Relaxed structures from a DFT study of W on Si's site at the Si core of the Lomer edge dislocation in SiC (F-43m)

They can include metastable forms and reference structures, such as a clean host or a free molecule. Learned potentials proposed many of the starting structures, and made any amorphous part.

The defect in the dipole's cell (C280Si279W), relaxed in r2SCAN with forces of up to 0.17 eV/Å left:
560
Lattice="15.3561 -15.482 -1.5404 15.3562 15.482 1.5401 0 0 12.3218" pbc="T T T"
Si 15.315 -13.821 0
C 13.917 -12.653 -0.001
C 16.97 -12.724 0
Si 15.749 -9.396 0
Si 18.828 -9.44 0
Si 12.74 -9.321 -0.001
Si 9.73 -9.208 -0.001
C 20.432 -8.35 0
C 14.277 -8.264 0
C 17.314 -8.303 0
C 8.187 -8.192 0
C 11.271 -8.206 -0.001
Si 6.602 -5.194 0.034
Si 9.773 -5.191 0.033
Si 12.742 -5.068 0.004
Si 15.733 -4.987 -0.001
Si 18.82 -4.947 0
Si 21.966 -4.878 0
Si 25.121 -4.878 0
C 5.174 -4.054 0.01
C 11.201 -4.054 0.01
C 14.167 -3.905 0
C 17.215 -3.859 0
C 20.339 -3.789 0
C 26.748 -3.789 0
C 23.544 -3.691 0
Si 7.058 -0.999 0.02
Si 9.317 -0.998 0.019
Si 4.182 -0.676 0.001
Si 12.194 -0.676 0.001
Si 1.128 -0.582 0
Si 15.247 -0.582 0
Si 18.353 -0.516 0
Si 28.735 -0.515 0
Si 21.549 -0.365 0
Si 25.538 -0.365 0
C 8.186 -4.289 0.193
C 15.068 -14.906 1.54
Si 14.076 -11.566 1.539
Si 17.125 -11.63 1.54
C 18.759 -10.557 1.541
C 15.665 -10.489 1.54
C 12.679 -10.376 1.539
Si 8.188 -7.193 1.548
Si 14.29 -7.196 1.541
Si 17.326 -7.191 1.54
Si 20.435 -7.201 1.54
Si 23.543 -7.205 1.54
C 12.78 -6.119 1.542
C 15.789 -6.081 1.54
C 18.867 -6.073 1.54
C 21.988 -6.033 1.54
Si 5.247 -3.012 1.548
Si 11.129 -3.012 1.548
Si 14.04 -2.821 1.541
Si 17.095 -2.758 1.541
Si 20.255 -2.666 1.54
Si 26.832 -2.666 1.54
Si 23.543 -2.536 1.54
C 6.767 -2.04 1.543
C 9.608 -2.04 1.542
C 3.928 -1.756 1.542
C 12.447 -1.755 1.542
C 15.464 -1.67 1.541
C 18.558 -1.611 1.54
C 28.529 -1.611 1.54
C 21.771 -1.48 1.54
C 25.317 -1.48 1.54
Si 6.232 1.444 1.545
Si 10.144 1.443 1.544
Si 3.049 1.599 1.54
Si 13.326 1.598 1.54
Si 16.416 1.661 1.54
Si 19.437 1.757 1.54
Si 27.65 1.757 1.54
Si 22.254 2.084 1.54
Si 24.832 2.084 1.54
C 8.187 2.416 1.541
C 4.778 2.662 1.542
C 11.596 2.662 1.542
C 14.761 2.758 1.54
C 17.814 2.829 1.54
C 20.7 3.047 1.54
C 26.387 3.047 1.539
C 23.543 3.321 1.54
Si 6.622 5.948 1.54
Si 9.752 5.948 1.54
Si 12.902 6.041 1.54
Si 15.982 6.085 1.54
Si 18.99 6.161 1.539
Si 22.001 6.274 1.54
C 8.187 7.114 1.54
C 11.299 7.132 1.54
C 14.417 7.179 1.54
C 17.454 7.218 1.54
C 20.459 7.276 1.54
Si 18.989 10.413 1.543
Si 12.911 10.535 1.54
Si 15.998 10.495 1.54
C 14.516 11.623 1.54
C 17.565 11.577 1.54
Si 11.287 -7.202 1.551
C 6.626 -6.204 1.564
C 9.748 -6.203 1.563
Si 8.188 -3.151 1.61
Si 15.316 -13.821 3.08
C 13.918 -12.654 3.079
C 16.969 -12.723 3.08
Si 15.75 -9.397 3.081
Si 18.828 -9.439 3.081
Si 12.744 -9.327 3.083
Si 9.732 -9.214 3.082
C 14.279 -8.266 3.081
C 17.314 -8.302 3.081
C 20.432 -8.35 3.081
C 8.187 -8.205 3.083
C 11.277 -8.22 3.086
Si 6.645 -5.167 3.091
Si 9.73 -5.167 3.09
Si 12.736 -5.072 3.082
Si 15.732 -4.988 3.081
Si 18.82 -4.947 3.081
Si 21.966 -4.878 3.081
Si 25.121 -4.878 3.081
C 8.187 -4.183 3.109
C 5.179 -4.06 3.083
C 11.196 -4.059 3.083
C 14.164 -3.906 3.081
C 17.214 -3.859 3.081
C 20.339 -3.789 3.081
C 26.748 -3.789 3.081
C 23.544 -3.691 3.081
Si 7.036 -1.026 3.085
Si 9.339 -1.026 3.085
Si 4.176 -0.673 3.081
Si 12.199 -0.673 3.081
Si 1.126 -0.582 3.081
Si 15.249 -0.582 3.081
Si 18.354 -0.516 3.08
Si 28.734 -0.515 3.08
Si 21.55 -0.365 3.08
Si 25.538 -0.365 3.08
C 5.895 0.385 3.083
C 10.48 0.385 3.083
C 2.798 0.517 3.081
C 13.577 0.517 3.081
C 16.663 0.576 3.08
C 19.76 0.672 3.08
C 27.327 0.673 3.08
C 22.725 1.068 3.08
C 24.362 1.068 3.08
Si 8.187 3.584 3.08
Si 4.907 3.768 3.081
Si 11.468 3.767 3.081
Si 14.606 3.851 3.08
Si 17.655 3.916 3.08
Si 20.607 4.098 3.08
Si 26.48 4.098 3.079
Si 23.543 4.286 3.08
C 6.596 4.788 3.081
C 9.778 4.787 3.081
C 12.971 4.925 3.081
C 16.066 4.993 3.08
C 19.052 5.106 3.079
C 22.012 5.268 3.079
C 25.075 5.269 3.079
Si 11.296 8.281 3.08
Si 14.405 8.291 3.081
Si 17.44 8.285 3.081
Si 20.444 8.279 3.091
C 9.743 9.449 3.081
C 12.864 9.409 3.08
C 15.943 9.401 3.08
C 18.951 9.363 3.082
Si 14.636 12.725 3.081
Si 17.691 12.662 3.081
C 16.268 13.812 3.081
C 15.068 -14.906 4.621
Si 14.078 -11.569 4.621
Si 17.125 -11.631 4.621
C 18.76 -10.557 4.62
C 15.666 -10.49 4.621
C 12.682 -10.382 4.621
Si 8.188 -7.192 4.621
Si 11.278 -7.195 4.621
Si 14.29 -7.197 4.621
Si 17.326 -7.191 4.621
Si 20.435 -7.201 4.621
Si 23.543 -7.205 4.621
C 6.638 -6.188 4.621
C 9.737 -6.188 4.621
C 12.779 -6.12 4.621
C 15.788 -6.082 4.621
C 18.867 -6.073 4.621
C 21.988 -6.033 4.621
Si 8.188 -3.166 4.621
Si 5.251 -3.013 4.621
Si 11.124 -3.013 4.621
Si 14.041 -2.821 4.621
Si 17.095 -2.758 4.621
Si 20.255 -2.665 4.621
Si 26.832 -2.665 4.621
Si 23.543 -2.536 4.621
C 6.771 -2.042 4.621
C 9.604 -2.042 4.621
C 3.929 -1.757 4.621
C 12.445 -1.757 4.621
C 15.464 -1.669 4.621
C 18.558 -1.611 4.621
C 28.529 -1.611 4.621
C 21.771 -1.479 4.621
C 25.317 -1.479 4.621
Si 6.235 1.444 4.621
Si 10.14 1.443 4.621
Si 3.048 1.601 4.621
Si 13.327 1.6 4.621
Si 16.415 1.661 4.62
Si 19.437 1.757 4.62
Si 27.65 1.757 4.62
Si 22.254 2.084 4.62
Si 24.833 2.084 4.62
C 8.187 2.416 4.621
C 4.779 2.661 4.621
C 11.595 2.661 4.621
C 14.762 2.759 4.621
C 17.813 2.828 4.62
C 20.7 3.046 4.62
C 26.387 3.046 4.62
C 23.543 3.321 4.619
Si 6.622 5.949 4.621
Si 9.752 5.949 4.621
Si 12.902 6.042 4.621
Si 15.981 6.084 4.621
Si 18.986 6.154 4.623
Si 21.999 6.268 4.622
C 8.187 7.114 4.621
C 11.299 7.132 4.621
C 14.417 7.179 4.621
C 17.452 7.216 4.621
C 20.453 7.261 4.626
Si 18.995 10.41 4.622
Si 12.911 10.535 4.621
Si 15.999 10.494 4.621
C 14.517 11.623 4.621
C 17.567 11.576 4.621
C 8.187 -4.183 6.132
Si 15.316 -13.821 6.162
C 13.918 -12.654 6.162
C 16.97 -12.724 6.162
Si 15.75 -9.397 6.161
Si 18.829 -9.44 6.161
Si 12.744 -9.327 6.159
Si 9.732 -9.214 6.159
C 20.432 -8.35 6.161
C 14.279 -8.266 6.161
C 17.314 -8.303 6.161
C 8.187 -8.205 6.158
C 11.277 -8.22 6.156
Si 6.645 -5.167 6.151
Si 9.73 -5.167 6.151
Si 12.736 -5.072 6.16
Si 15.732 -4.988 6.161
Si 18.82 -4.947 6.161
Si 21.966 -4.878 6.161
Si 25.121 -4.878 6.161
C 5.179 -4.06 6.158
C 11.196 -4.059 6.158
C 14.164 -3.906 6.161
C 17.214 -3.859 6.161
C 20.339 -3.789 6.161
C 26.748 -3.789 6.161
C 23.543 -3.691 6.161
Si 7.036 -1.026 6.157
Si 9.339 -1.026 6.157
Si 4.177 -0.673 6.161
Si 12.199 -0.673 6.161
Si 1.126 -0.582 6.161
Si 15.249 -0.582 6.161
Si 18.354 -0.515 6.161
Si 28.734 -0.515 6.161
Si 21.549 -0.364 6.161
Si 25.538 -0.364 6.161
C 5.895 0.385 6.159
C 10.48 0.385 6.159
C 2.798 0.517 6.161
C 13.577 0.517 6.16
C 16.663 0.576 6.161
C 19.76 0.673 6.161
C 27.327 0.673 6.161
C 22.725 1.069 6.161
C 24.362 1.068 6.161
Si 8.187 3.584 6.161
Si 4.907 3.767 6.161
Si 11.467 3.767 6.161
Si 14.605 3.851 6.161
Si 17.653 3.913 6.161
Si 20.606 4.095 6.161
Si 26.481 4.096 6.161
Si 23.544 4.284 6.161
C 6.596 4.788 6.161
C 9.778 4.787 6.161
C 12.971 4.925 6.161
C 16.065 4.992 6.161
C 19.049 5.1 6.161
C 22.012 5.263 6.161
C 25.075 5.263 6.161
Si 11.296 8.281 6.161
Si 14.405 8.29 6.161
Si 17.441 8.285 6.161
Si 20.453 8.287 6.161
C 9.743 9.449 6.161
C 12.864 9.409 6.161
C 15.943 9.4 6.161
C 18.952 9.362 6.161
Si 14.636 12.724 6.161
Si 17.69 12.661 6.161
C 16.267 13.813 6.161
Si 8.188 -3.151 7.632
C 15.069 -14.907 7.702
Si 14.076 -11.566 7.702
Si 17.125 -11.631 7.702
C 18.76 -10.558 7.702
C 15.665 -10.489 7.702
C 12.679 -10.376 7.703
Si 8.188 -7.193 7.694
Si 11.287 -7.202 7.691
Si 14.29 -7.196 7.701
Si 17.326 -7.191 7.701
Si 20.435 -7.201 7.701
Si 23.543 -7.205 7.701
C 6.626 -6.204 7.678
C 9.749 -6.203 7.679
C 12.78 -6.119 7.7
C 15.789 -6.081 7.702
C 18.867 -6.073 7.701
C 21.988 -6.033 7.701
Si 5.246 -3.012 7.694
Si 11.129 -3.012 7.694
Si 14.04 -2.82 7.701
Si 17.096 -2.758 7.701
Si 20.255 -2.665 7.701
Si 26.832 -2.665 7.701
Si 23.543 -2.536 7.701
C 6.767 -2.04 7.699
C 9.608 -2.04 7.699
C 3.928 -1.756 7.7
C 12.447 -1.755 7.7
C 15.464 -1.67 7.701
C 18.558 -1.611 7.701
C 28.529 -1.611 7.701
C 21.771 -1.479 7.701
C 25.317 -1.479 7.701
Si 6.232 1.444 7.697
Si 10.144 1.443 7.697
Si 3.049 1.599 7.702
Si 13.326 1.598 7.702
Si 16.415 1.66 7.702
Si 19.437 1.756 7.702
Si 27.65 1.757 7.702
Si 22.254 2.084 7.702
Si 24.833 2.084 7.702
C 8.187 2.416 7.701
C 4.779 2.662 7.7
C 11.596 2.662 7.7
C 14.761 2.758 7.702
C 17.813 2.828 7.703
C 20.7 3.046 7.702
C 26.387 3.046 7.702
C 23.543 3.321 7.702
Si 6.622 5.948 7.702
Si 9.752 5.948 7.702
Si 12.902 6.041 7.702
Si 15.981 6.084 7.701
Si 18.986 6.154 7.699
Si 21.999 6.268 7.7
C 8.187 7.114 7.702
C 11.299 7.132 7.702
C 14.416 7.179 7.702
C 17.452 7.216 7.701
C 20.453 7.261 7.696
Si 18.995 10.41 7.7
Si 12.911 10.535 7.701
Si 15.999 10.494 7.701
C 14.517 11.623 7.701
C 17.567 11.576 7.701
C 8.186 -4.29 9.049
Si 15.316 -13.821 9.242
C 13.917 -12.654 9.242
C 16.97 -12.725 9.242
Si 15.749 -9.396 9.242
Si 18.828 -9.44 9.241
Si 12.74 -9.321 9.242
Si 9.73 -9.208 9.242
C 20.432 -8.35 9.242
C 14.277 -8.264 9.242
C 17.314 -8.303 9.241
C 8.187 -8.192 9.241
C 11.271 -8.206 9.242
Si 6.602 -5.194 9.208
Si 9.773 -5.192 9.209
Si 12.742 -5.068 9.238
Si 15.733 -4.987 9.243
Si 18.82 -4.947 9.241
Si 21.966 -4.878 9.242
Si 25.121 -4.878 9.241
C 5.174 -4.054 9.232
C 11.201 -4.054 9.231
C 14.167 -3.904 9.242
C 17.215 -3.859 9.241
C 20.339 -3.789 9.242
C 26.748 -3.789 9.241
C 23.544 -3.691 9.241
Si 7.058 -0.999 9.222
Si 9.317 -0.998 9.223
Si 4.181 -0.675 9.24
Si 12.194 -0.676 9.241
Si 1.129 -0.582 9.242
Si 15.247 -0.582 9.242
Si 18.353 -0.516 9.242
Si 28.735 -0.515 9.241
Si 21.549 -0.365 9.242
Si 25.538 -0.365 9.242
C 5.886 0.386 9.234
C 10.491 0.385 9.234
C 2.8 0.514 9.243
C 13.575 0.513 9.243
C 16.663 0.575 9.242
C 19.76 0.672 9.242
C 27.328 0.673 9.242
C 22.725 1.068 9.242
C 24.362 1.068 9.242
Si 8.187 3.582 9.242
Si 4.908 3.765 9.242
Si 11.467 3.765 9.242
Si 14.606 3.851 9.242
Si 17.655 3.916 9.243
Si 20.607 4.098 9.242
Si 26.48 4.098 9.242
Si 23.544 4.286 9.242
C 6.596 4.786 9.242
C 9.778 4.786 9.242
C 12.971 4.924 9.242
C 16.065 4.993 9.242
C 19.052 5.106 9.243
C 22.012 5.268 9.243
C 25.075 5.269 9.243
Si 11.296 8.281 9.242
Si 14.405 8.291 9.242
Si 17.44 8.286 9.241
Si 20.444 8.279 9.231
C 9.743 9.449 9.242
C 12.864 9.409 9.242
C 15.942 9.401 9.242
C 18.951 9.363 9.24
Si 14.636 12.725 9.241
Si 17.691 12.662 9.241
C 16.267 13.813 9.241
C 15.069 -14.907 10.782
Si 14.076 -11.565 10.782
Si 17.125 -11.631 10.781
C 18.76 -10.558 10.782
C 15.665 -10.489 10.782
C 12.678 -10.375 10.782
Si 8.188 -7.185 10.782
Si 11.279 -7.185 10.782
Si 14.29 -7.194 10.782
Si 17.326 -7.191 10.782
Si 20.435 -7.201 10.782
Si 23.543 -7.205 10.782
C 6.646 -6.166 10.782
C 9.728 -6.165 10.782
C 12.779 -6.113 10.782
C 15.789 -6.081 10.782
C 18.867 -6.073 10.782
C 21.988 -6.033 10.782
W 8.188 -3.441 10.781
Si 5.3 -3.019 10.782
Si 11.074 -3.018 10.782
Si 14.032 -2.823 10.782
Si 17.091 -2.757 10.782
Si 20.254 -2.666 10.782
Si 26.833 -2.666 10.782
Si 23.543 -2.536 10.782
C 6.816 -1.985 10.782
C 9.561 -1.982 10.782
C 3.955 -1.764 10.782
C 12.421 -1.765 10.782
C 15.456 -1.669 10.782
C 18.556 -1.611 10.782
C 28.532 -1.611 10.782
C 21.77 -1.479 10.782
C 25.317 -1.48 10.782
Si 6.233 1.435 10.782
Si 10.143 1.433 10.782
Si 3.049 1.598 10.782
Si 13.326 1.597 10.782
Si 16.415 1.66 10.782
Si 19.437 1.757 10.782
Si 27.65 1.757 10.782
Si 22.254 2.084 10.782
Si 24.833 2.084 10.782
C 8.187 2.412 10.782
C 4.78 2.658 10.782
C 11.595 2.658 10.782
C 14.761 2.758 10.782
C 17.813 2.828 10.782
C 20.7 3.047 10.782
C 26.387 3.047 10.782
C 23.543 3.321 10.782
Si 6.622 5.948 10.782
Si 9.753 5.948 10.782
Si 12.902 6.041 10.782
Si 15.982 6.085 10.782
Si 18.99 6.161 10.783
Si 22.001 6.274 10.782
C 8.187 7.113 10.782
C 11.299 7.132 10.782
C 14.417 7.179 10.782
C 17.454 7.218 10.782
C 20.459 7.276 10.783
Si 18.989 10.413 10.779
Si 12.91 10.535 10.782
Si 15.998 10.495 10.782
C 14.516 11.624 10.782
C 17.564 11.577 10.782
C 5.886 0.386 12.33
C 10.491 0.385 12.33
C 2.8 0.514 12.321
C 13.575 0.514 12.321
C 16.663 0.575 12.322
C 19.76 0.672 12.322
C 27.328 0.673 12.322
C 22.725 1.068 12.322
C 24.362 1.068 12.322
Si 8.187 3.582 12.321
Si 4.907 3.765 12.322
Si 11.467 3.765 12.322
Si 14.606 3.851 12.322
Si 17.655 3.916 12.322
Si 20.608 4.099 12.322
Si 26.479 4.099 12.322
Si 23.544 4.287 12.322
C 6.596 4.786 12.322
C 9.779 4.786 12.322
C 12.971 4.924 12.322
C 16.066 4.993 12.322
C 19.053 5.106 12.322
C 22.013 5.27 12.322
C 25.074 5.27 12.322
Si 11.296 8.281 12.322
Si 14.405 8.291 12.322
Si 17.441 8.287 12.322
Si 20.452 8.297 12.322
C 9.743 9.449 12.322
C 12.864 9.409 12.322
C 15.942 9.401 12.322
C 18.952 9.369 12.322
Si 14.64 12.725 12.322
Si 17.7 12.66 12.322
C 16.275 13.812 12.322
